Computed values

- surface reaction SiOC(CH3)(CHC(CH3)(O))(ads) → acac(ads) + Si(ads) on Rh(211), acac: acetylacetonate: RPBE//rev-vdW-DF2 activation barrier from the adsorbed reactant 0.93 eV
- dissociation of adsorbed CH2CHCHC into adsorbed CHCHCHC and H on Ru(0001): rev-vdW-DF2 (remark: this method missed its lab check) activation barrier from the adsorbed reactant 0.27 eV
- CH2CHCHNC(ads) → CH2CHCH(ads) + CN(ads) on δ-Ni2Si(100) with Ni termination, axes b < a < c: optB88-vdW//rev-vdW-DF2 (remark: the same calculation in rev-vdW-DF2 missed its lab check) activation barrier from the adsorbed reactant 1.12 eV
- C2H2* → 2 CH* on Ir(211): optB88-vdW//rev-vdW-DF2 (remark: the same calculation in rev-vdW-DF2 missed its lab check) activation barrier from the adsorbed reactant 1.16 eV, energy of the transition state relative to the gas-phase reactant -2.05 eV